With DFT-HSE06, we obtain for La3YO6 (Ia-3) a calculated min. direct gap of 4.78 eV and a calculated band gap including spin-orbit coupling of 4.52 eV.

Calculations on the (021) surface of BaMg11Al (C2/m) with DFT-r2SCAN yield a surface energy of 0.73 J/m^2.

With DFT-r2SCAN, we obtain for monoclinic MoAs4 (C2/c) a net magnetization of 0.00 μ_B/atom.

With DFT-r2SCAN, we obtain for monoclinic Ba3LaO4 (C2/m) an equilibrium crystal shape (ECS) elongation of 1.02, a Wulff shape flatness of 1.092, a dominant facet family's share of the equilibrium crystal shape (ECS) area of 27 %, a surface energy weighted by Wulff facet area fractions of 0.43 J/m^2, a formation energy of a 5 nm nanoparticle of -2.788 eV atom⁻¹ and a sphericity of the Wulff shape of 0.90.

Calculations on rhombohedral Fe3Te4 (R-3) with DFT-r2SCAN yield a formation energy per atom of -0.04 eV atom⁻¹.

Calculations on trigonal PtS2 (P-3m1) with vdW-DF-cx yield a calculated bandgap of 0.07 eV. In experiments on it, the band gap is 0.95 eV (layer-type structure).

Calculations on hexagonal AlHf3N2 (P6_3/mmc) with DFT-r2SCAN yield a density of 11.47 g/cm³, an energy above the lowest-energy combination of other phases of 31 meV per atom, an E_coh of 6.79 eV atom⁻¹ and a D(EF) of 0.28 per eV per atom.

Calculations on orthorhombic CrRh6Ga5 (Cmmm) with DFT-r2SCAN yield a density of 10.36 g/cm³, an energy above the lowest-energy combination of other phases of -3 meV per atom, an E_coh of 4.84 eV atom⁻¹ and a D(EF) of 0.33 per eV per atom.

With r2SCAN+rVV10, we obtain for orthorhombic ScHf2Sn (Cmcm) a formation energy per atom of -0.33 eV atom⁻¹.

With r2SCAN+rVV10, we obtain for monoclinic Rb7O3 (P2/m) (treated as non-magnetic) a V/N of 42.1 Å3/atom.

With DFT-r2SCAN, we obtain for tetragonal BaCu9Sn4(0 0 1) surface (I4/mcm) (remark: on (001), next to Cu) an Ea(H2(g) dissociative adsorption, r2SCAN) of 0.69 eV, a ΔE‡_diss(H2*, r²SCAN) of 0.75 eV and a r2SCAN transition-state energy for H2 dissociation of 0.69 eV.

Calculations on double perovskite Ba2MnWO6 with r2SCANh yield a net magnetization of 0.00 μ_B/atom.

With r2SCAN+rVV10, we obtain for monoclinic Ge5Te7 (C2/m) a shear modulus of 13 GPa and a Young's modulus of elasticity of 34 GPa.

With DFT-r2SCAN, we obtain for tetragonal FeNi31 (I4/mmm) a K0 of 219 GPa.

With DFT-HSE06, we obtain for monoclinic La2ZnNiO6 (P2_1/c) a formation energy per atom of -2.35 eV atom⁻¹.

With r2SCAN+rVV10, we obtain for tetragonal AgCuHgSiSe4 (I-4) a formation energy per atom of -0.31 eV atom⁻¹.

With DFT-r2SCAN, we obtain for an isolated Nb impurity in FeB-type HfSi a Nb solution enthalpy of -1.17 eV, an E_sol(Nb) at the solubility limit of 0.32 eV and a ΔV_rel(Nb) of -3.5 Å³.

Calculations on tetragonal Zr2ZnGa2(0 0 1) surface (P4/mbm) with the study of adsorption in HSE06 (starting from r2SCAN's structures) yield a DFT-HSE06 adsorption energy of atomic nitrogen of -3.52 eV.

Calculations on interstitial Be in ZnTi4N3 (P63/mmc) with DFT-r2SCAN yield a binding energy of a single interstitial Be atom of 0.84 eV, an effective volume of one added beryllium atom of 1.8 Å³ and a change in total magnetic moment of the cell on adding one Be atom of 0.00 μ_B.

Calculations on Al at an interstitial site in weberite-type La3TaO7 (Cmcm) with DFT-r2SCAN (remark: with the framework broken) yield a binding energy of a single interstitial Al atom of -2.42 eV.

With DFT-r2SCAN, we obtain for orthorhombic ZrReSi (Pnma) a density of 10.28 g/cm³, an energy above the lowest-energy combination of other phases of 135 meV per atom, an E_coh of 6.67 eV atom⁻¹ and a D(EF) of 0.61 per eV per atom.

Calculations on tetragonal LaNi2P2 (I4/mmm) with DFT-r2SCAN yield a K0 of 102 GPa.

With DFT-r2SCAN, we obtain for monoclinic Ba2Zn3F10(1 1 -1) surface (C2/m) a surface energy of 0.61 J/m^2.

With DFT-r2SCAN, we obtain for rhombohedral Zn2InSbO6 (R3) a density of 6.78 g/cm³, an energy above the lowest-energy combination of other phases of 13 meV per atom and an E_coh of 4.14 eV atom⁻¹.

With DFT-r2SCAN, we obtain for GaAl53N54 (R3) a formation energy per atom of -1.61 eV atom⁻¹.

With DFT-r2SCAN, we obtain for cubic MnPtBe2 (Fm-3m) a K0 of 168 GPa.

With DFT-r2SCAN, we obtain for triclinic Pb4TiO10(0 1 2) surface (P-1) a surface energy of 0.93 J/m^2.

With DFT-r2SCAN, we obtain for Ca3SbBO3 (P63/mmc) a shear modulus of 46 GPa and a Young's modulus of elasticity of 112 GPa.

With DFT-r2SCAN, we obtain for Mo2GaC MAX phase an equilibrium crystal shape (ECS) elongation of 1.38, a Wulff shape flatness of 1, a dominant facet family's share of the equilibrium crystal shape (ECS) area of 49 %, a surface energy weighted by Wulff facet area fractions of 1.95 J/m^2, a formation energy of a 5 nm nanoparticle of 0.081 eV atom⁻¹ and a sphericity of the Wulff shape of 0.94.

With HSE06 (on a learned potential's structures, which DFT didn't relax again where its forces were small, with any size correction from that potential's own relaxations, and in HSE06's lattice), we obtain for orthorhombic BaCe2EuO6 (Pmn2_1) (ion: Cu, by: interstitial, directions: 1) an Em (Cu_i, lowest-barrier path, HSE06) of 1.083 eV.

With DFT-r2SCAN, we obtain for orthorhombic TaWB(0 0 1) surface (Fmmm) a surface energy of 3.02 J/m^2.

Calculations on orthorhombic Sr2Ga2O5(1 0 0) surface (Pbca) with DFT-r2SCAN (remark: perhaps lowered by a distortion) yield a surface energy of 1.09 J/m^2.